- Cu2Ga2HfSnO8 (Imm2): GGA-PBEsol heat of formation -1.69 eV atom⁻¹
- ScBiO3 (R3c): r²SCAN heat of formation -2.58 eV atom⁻¹
- Si6C5Ge (P31m): LDA heat of formation -0.02 eV atom⁻¹
- Ga4SbAs2P (P-42m): PBE+D3(BJ) (remark: doubtful: it includes the strain energy of another functional's geometry) heat of formation -0.26 eV atom⁻¹
- Ag2As2S3Te3 (Cm): MACE-MPA-0 (machine-learned potential) heat of formation 0.02 eV atom⁻¹
- cubic CsPbBr3: GGA-PBEsol heat of formation -1.41 eV atom⁻¹
- Zn2SSe (R-3m): GGA-PBEsol (remark: doubtful: it includes the strain energy of another functional's geometry) heat of formation -0.51 eV atom⁻¹
- Al2PAs (R3m): SCAN (remark: doubtful: it includes the strain energy of another functional's geometry) heat of formation -0.67 eV atom⁻¹
- Ge2ZrTiO6 (P4mm): MACE-MPA-0 (machine-learned potential) heat of formation -2.34 eV atom⁻¹
- RbKPb2I6 (P4/mmm): GGA-PBE heat of formation -1.09 eV atom⁻¹
- Mo2SeTe3 (P3m1): PBE+D3(BJ) heat of formation -0.35 eV atom⁻¹
- Ta2NbTiSi4 (Pmm2): LAK (remark: doubtful: it includes the strain energy of another functional's geometry) heat of formation -0.26 eV atom⁻¹
- Mn2Ni2N (Cmmm): r²SCAN (remark: doubtful: it includes the strain energy of another functional's geometry) heat of formation -0.29 eV atom⁻¹
- GaB2N2P (P3m1): SCAN heat of formation -0.47 eV atom⁻¹
- NaCaCrF6 (P-31c): PBE+U heat of formation -3.48 eV atom⁻¹
- Ag4Cl3Br (P4/mmm): GGA-PBE (remark: doubtful: it includes the strain energy of another functional's geometry) heat of formation -0.29 eV atom⁻¹
- Ti3MoSi3Ge (Pm): PET-MAD-S 1.6 (machine-learned potential) heat of formation -0.41 eV atom⁻¹
- BiGa2N3 (P3m1): LDA heat of formation -0.11 eV atom⁻¹
- SiGe (I-4m2): r²SCAN (remark: doubtful: it includes the strain energy of another functional's geometry) heat of formation 0.44 eV atom⁻¹
- TiMo2ReS8 (Imm2): optB88-vdW heat of formation -1.14 eV atom⁻¹
- Lu2ScNb (Pmm2): PET-OMat-S (machine-learned potential) heat of formation 0.18 eV atom⁻¹
- PbV3Ge4 (Amm2): SevenNet-0 (machine-learned potential) (remark: doubtful: it relaxed to a cell whose proportions differ from the given one's by over 8%) heat of formation 0.15 eV atom⁻¹
- Mn2SeTe (P4/mmm): GGA-PBEsol (remark: not the ground state; doubtful: it includes the strain energy of another functional's geometry) heat of formation 0.01 eV atom⁻¹
- Sr2NiOsO6 (I4/m): PBE+U heat of formation -2.24 eV atom⁻¹
- WMo3O12 (Pm): r²SCAN+rVV10 (remark: doubtful: it includes the strain energy of another functional's geometry) heat of formation -2.10 eV atom⁻¹
- InAlN2 (P3m1): GGA-PBEsol heat of formation -0.62 eV atom⁻¹
- Li4Cd2SiGeO8 (Pm): r²SCAN (remark: doubtful: it includes the strain energy of another functional's geometry) heat of formation -2.16 eV atom⁻¹
- Sr2ZrTiO6 (Pmm2): r²SCAN (remark: doubtful: it includes the strain energy of another functional's geometry) heat of formation -3.53 eV atom⁻¹
- ScGaAl2O6 (R3): GGA-PBEsol heat of formation -2.93 eV atom⁻¹
- Sc2C2IBr, sheet: GGA-PBEsol (remark: doubtful: it includes the strain energy of another functional's geometry) heat of formation -0.99 eV atom⁻¹
- KRbH2 (P4/mmm): r²SCAN heat of formation -0.22 eV atom⁻¹
- HfSnS4 (Pmmn): GGA-PBEsol heat of formation -0.89 eV atom⁻¹